DFT results

- SnGeBi₄Te₈ (space group Cm), two-dimensional crystal, number of layers: 2: r2SCAN+D3(BJ) cleavage energy 0.4 J/m2
- RbLaSe₂ (space group R-3m), (11-20) face, 17.6 Å thick film: HSE06 surface energy 0.6 J/m2
- AsAgSe₂ (space group R-3m): HSE06 theoretical band gap 0.4 eV; vs measured: AsAgSe2 (rocksalt (B1), Fm-3m): band gap = 0.9 eV
- Zr₇C₃N₄ (space group Cm), V(C)⁰ center (site 2 of 3), pure-element reservoirs, 42-atom supercell: r2SCAN+D3(BJ) (remark: doubtful: it includes the strain energy of another functional's geometry) formation energy 2.2 eV
- sudovikovite (PtSe₂): PBEsol (remark: doubtful) density of states within about 0.4 eV of the Fermi level 0.261 states/eV per atom
- Y₂Cr₂CSi₂ (space group C2/m), (100) face, 12.8 Å thick film: SevenNet-0 (machine-learned potential) surface energy 2.1 J/m2
- Zr₂Co₂Sn (space group P4/mbm), (100) face, 10.6 Å thick film: LDA work function 3.8 eV
- In₃Al₂GaN₅As (space group Cm): mBEEF density of states within about 0.4 eV of the Fermi level 0.075 states/eV per atom